Calculated properties

[rev-vdW-DF2//r²SCAN+rVV10] bare β-Si3N4(0001), reaction Si2Cl6 → SiCl3* + SiCl3* (dissociative adsorption; SiCl3 = trichlorosilyl), lateral cell size 1.50 nm² (remark: r2SCAN+rVV10 missed its lab check on barriers; other bonds change too): reverse activation energy = 3.16 eV
[rev-vdW-DF2//r²SCAN+rVV10] 4H-SiC(0001) surface with each topmost Si atom capped by one OH, etch step (*C)3Si(OH) + H2O(g) + H2O(g) → (*C)2Si(OH)2 + *CH + H2O(g) (H2O breaking the Si-C back bond, with a second H2O as the proton's relay), 0.98 nm² slab model (remark: r2SCAN+rVV10 missed its lab check on barriers; a higher saddle may lie on the way; on the hexagonally stacked one of this polytype's two terraces; the saddle covers only a later part of the step; the saddle covers only part of the step): backward barrier from the surface-bound products = 2.08 eV
[RPBE] •Si≡O3 defect near the interface of SiO2 on Si-strained Si0.75Ge0.25(001), 3.6 Å into the amorphous SiO2 from interface 2, total charge 0, reaction: Si-H + HF → Si-F + H2 (remark: one path at one site in one model; the products have a lower arrangement; not checked against measurements): reverse activation energy = 2.41 eV, reaction energy = -0.86 eV
[HISS] threefold-coordinated As with a dangling bond (bonded to one Al, one Ga and one In) near the interface of Al2O3 on As-terminated (001) In0.5Ga0.5As, 1.1 Å into the In0.5Ga0.5As from interface 1, the upper As-terminated (001) face of In0.5Ga0.5As against Al2O3, total charge -1, reaction: As-H + H in a bond of the channel → bare As + H2 (remark: one path at one site in one model; the bonds that change differ from those named; the H2 is bound to the site; the end is hardly a minimum; not checked against measurements): reverse activation energy = 0.03 eV, reaction energy = 1.17 eV
[ωB97M-V//r²SCAN+rVV10 with a CCSD(T) cluster correction] α-cristobalite SiO2(101) with 4.9 single Si-OH groups per nm², etch step (*NH)(*O)2SiF + H(g) → (*O)2SiHF + *NH• (H• breaking the Si-N back bond, from the Si side; NH in place of one of the site's O neighbours), A = 1.63 nm² per surface cell (remark: this method missed its lab check on barriers; semilocal DFT tends to lower or remove radicals' barriers; the product is barely a minimum; the saddle may be that of another motion): reverse activation energy = -0.01 eV
[r²SCAN+rVV10] Cl-covered Si(001)-2×1, reaction Ge2H6(g) + Cl* → GeH3* + GeH3Cl(g) (exchange with a surface group; the two bonds swap partners) at a surface Si atom, 2.36 nm² cell (remark: not checked against measurements; other bonds change too; the product isn't quite the equation's): backward barrier from the adsorbed products = 0.65 eV
[RPBE//r²SCAN+rVV10] H-covered (0001) surface of GaN, reaction In(CH3)3(g) + H* → In(CH3)2* + CH4(g) (exchange with a surface group; the molecule's C atom bonds to the surface group's H atom, and the rest of the molecule stays on the surface) at a surface Ga atom, three out of four top-layer atoms carry H, 1.05 nm² simulation cell (remark: not checked against measurements; other bonds change too; the product isn't quite the equation's): backward barrier from the adsorbed products = 1.15 eV
[hybrid DFT (HSE06)] an O vacancy near the interface of amorphous HfO2 on amorphous InGaZn4O7, 6.6 Å into the amorphous InGaZn4O7 from interface 2, total charge +1, reaction: H in the O vacancy → the vacancy + H on a nearby anion (remark: one path at one site in one model; an end point may not be fully relaxed; the products have a lower arrangement; not checked against measurements): reverse activation energy = 1.03 eV
[HISS] near-interface V_O, amorphous SiO2 on 1L MoS2, 2.5 Å into the amorphous SiO2 from interface 1, total charge 0, reaction: Si-Si + H2O → Si-OH + H-Si (remark: one path at one site in one model; not checked against measurements): reverse activation energy = 3.58 eV
[r²SCAN+rVV10] oxygen vacancy near the interface of germanium (001) with GeO2, 0.6 Å into the amorphous GeO2 from interface 1, total charge 0, reaction: Ge-Ge + H2O → Ge-OH + H-Ge (remark: one path at one site in one model; an end point may not be fully relaxed; may include a change elsewhere in the stack; not checked against measurements): reverse activation energy = 0.97 eV
[rev-vdW-DF2//r²SCAN+rVV10] amorphous Si2N2O with 1.7 × 10¹⁴ NH2/cm², 3.4 × 10¹⁴ OH/cm² and 3.4 × 10¹⁴ NH/cm², etch step (*NH)(*O)SiF2 + HF(g) + H2O(g) → (*O)SiF3···*NH2 + H2O(g) (HF adding across the Si-N back bond, with H2O as the proton's relay; once the site has reacted with 1 HF), starting coordination of the Si site: 2 F at 1.58, 1.60 Å + 1 O at 1.62 Å + 1 N at 1.68 Å, A_cell = 1.18 nm² (remark: r2SCAN+rVV10 missed its lab check on barriers; a lower path may exist; its edge-sharing tetrahedra may be unusually reactive; one patch of a glass that a learned potential made; one site of one small amorphous model; other bonds change too; the surface is metastable, as it has a lower form): backward barrier from the surface-bound products = 1.37 eV
[hybrid DFT (HSE06)] V_O near the a-Al2O3/a-InGa3Zn2O8 interface, 5.1 Å into the amorphous Al2O3 from interface 2, total charge +1, reaction: H in the O vacancy → the vacancy + H on a nearby anion (remark: one path at one site in one model; the products have a lower arrangement; not checked against measurements): reverse activation energy = 0.25 eV, reaction energy = 1.65 eV
[r²SCAN+rVV10] Ru(0001) with 1.0×10¹⁴ F/cm² on its terrace, etch step *RuO3 + *F → RuO3F(g) (the Ru is an adatom, and takes F from the terrace), A = 1.01 nm² per surface cell (remark: not checked against measurements; a structure isn't fully relaxed; other bonds change too): backward barrier from the adsorbed product state = 0.17 eV
[DFT (r2SCAN)] Si_2O≡Si dangling bond near the interface in Si(001)/SiO2/HfO2, 0.5 Å into the Si from interface 4, the lower (001) face of Si against SiO2, total charge 0, reaction: Si-H + H2S → Si-SH + H2 (remark: one path at one site in one model; the products have a lower arrangement; not checked against measurements): reverse activation energy = 1.03 eV, reaction energy = 0.53 eV
[ωB97M-V//r²SCAN+rVV10] (0001)-oriented LaF3 surface, ligand transfer F* + Sn(acac)2 → acac* + SnF(acac), which hands acac to a top La atom (originally bonded to 9 F), A = 1.33 nm² per surface cell (remark: r2SCAN+rVV10 missed its lab check on barriers; a higher saddle may lie on the way; a lower path may exist; the saddle covers only a later part of the step; the saddle covers only part of the step): backward barrier from the adsorbed product state = 0.30 eV
[HSE06-D3(BJ)//r²SCAN+rVV10] Si0.5Ge0.5(100)-(2×1), with one H on each dimer atom, etch step (*Si)SiF3 + HF(g) → *SiH + SiF4(g) (HF breaking the last Si-Si back bond; once the site has reacted with 2 HF), at the Si that starts bonded to F at 1.58, F at 1.59, F at 1.59 and Si at 2.33 Å, whose 2.33 Å bond breaks, 1.22 nm² cell (remark: r2SCAN+rVV10 missed its lab check on barriers; may include the relief of strain in an etched pit; one random arrangement of the alloy): backward barrier from the surface-bound products = 2.91 eV
[HISS] ordinary oxygen site in the vicinity of the interface of amorphous Al2O3 on amorphous InGaZnO4, 6.6 Å into the amorphous InGaZnO4 from interface 2, total charge +1, reaction: O-H → H on another O, sought towards the channel's middle (remark: one path at one site in one model; may include a change elsewhere in the stack; the products have a lower arrangement; not checked against measurements): reverse activation energy = 0.77 eV, reaction energy = 0.81 eV
[r²SCAN+rVV10] threefold-coordinated Si with two C and one N neighbours and an unpaired dangling bond, near the nitrided SiO₂/4H-SiC(112̄0) interface, 0.6 Å into the 4H-SiC from interface 2, total charge 0, reaction: Si• + H2O → Si-OH + H (remark: one path at one site in one model; the bonds that change differ from those named; an end point may not be fully relaxed; not checked against measurements): reverse activation energy = 0.79 eV
[DFT (r2SCAN)] Ga DB (Sb_2O back-bonded) near Al2O3/GaSb(001) with Ga termination, 0.2 Å into the GaSb from interface 1, the upper cation-terminated (001) face of GaSb against Al2O3, total charge 0, reaction: Ga• + H2 → Ga-H + H (remark: one path at one site in one model; the released atom ends up bonded, not free; the products have a lower arrangement; not checked against measurements): reverse activation energy = 0.79 eV, reaction energy = 0.45 eV
[RPBE//r²SCAN+rVV10] fluorinated monoclinic ZrO2(-111), with 18.0 F per nm², etch step *ZrF4 + HCl(g) → *ZrF4-Cl + H (on 1 O) (HCl splitting its H-Cl bond), at a site with one Zr that starts bonded to O at 1.97, O at 1.99, O at 2.24, F at 2.02, F at 2.07, F at 2.16 and F at 2.36 Å, 1.33 nm² cell (remark: not checked against measurements; a lower path may exist; the product is barely a minimum; the saddle may be that of another motion; the surface is metastable, as it has a lower form): reverse activation energy = -0.01 eV
[hybrid DFT (HSE06)] an N dangling bond (backed by two Si) near the interface of Si3N4 on Si(001), 4.4 Å into the amorphous Si3N4 from interface 1, total charge 0, reaction: N• + H2 → N-H + H (remark: one path at one site in one model; the products have a lower arrangement; not checked against measurements): reverse activation energy = 0.52 eV
[hybrid DFT (HSE06)] ordinary oxygen site in the vicinity of the interface of amorphous Al2O3 on amorphous InGaZn4O7, 5.1 Å into the amorphous Al2O3 from interface 2, total charge +1, reaction: O-H → H on another O, sought towards the channel's middle (remark: one path at one site in one model; the products have a lower arrangement; not checked against measurements): reverse activation energy = 0.63 eV, reaction energy = 0.97 eV
[HISS] an O vacancy near the interface of amorphous Al2O3 on amorphous In3GaZn2O8, 6.7 Å into the amorphous In3GaZn2O8 from interface 2, total charge +2, reaction: H in the O vacancy + H on a nearby anion → the vacancy + H2 (remark: one path at one site in one model; an end point may not be fully relaxed; the end differs between HSE06 and r2SCAN; not checked against measurements): reverse activation energy = 0.62 eV, reaction energy = -0.34 eV
[DFT (r2SCAN)] a Si dangling bond (backed by three Si) near the interface of Si2N2O on Si(001), 1.0 Å into the Si from interface 2, total charge +1, reaction: Si-H + H in a bond of the channel → bare Si + H2 (remark: one path at one site in one model; the H2 is bound to the site; the same calculation in HSE06 missed its lab check): reverse activation energy = 0.24 eV